Computed values

compound	symmetry	theory	remark	result	measured
CaNi$_{2}$GeSi	I4mm	r²SCAN	-	net magnetic moment μ 0.00 μB/atom	-
Pr$_{2}$CoCrO$_{6}$	P2$_{1}$/c	r²SCAN	4f moments left out	net magnetic moment μ 0.30 μB/atom	-
Sr$_{3}$CaB$_{8}$O$_{16}$	P-1	r²SCAN	-	net magnetic moment μ 0.00 μB/atom	-
Ca3MoAs3	R-3	r²SCAN	-	calculated minimum vertical gap between the valence and conduction bands 0.74 eV	-
Fe$_{2}$O$_{3}$	Cmc2$_{1}$	HSE06	-	net magnetic moment μ 0.00 μB/atom	Fe2O3 (maghemite): saturation moment per atom = 0.476 μB (powder)
Hg$_{2}$Se	C2/c	optB86b-vdW	-	net magnetic moment μ 0.00 μB/atom	-
Gd$_{3}$Pt$_{2}$AuBi$_{3}$	P3m1	r²SCAN	-	net magnetic moment μ 0.78 μB/atom	-
NaHF2	Fdd2	PBE	-	bulk modulus 23 GPa	-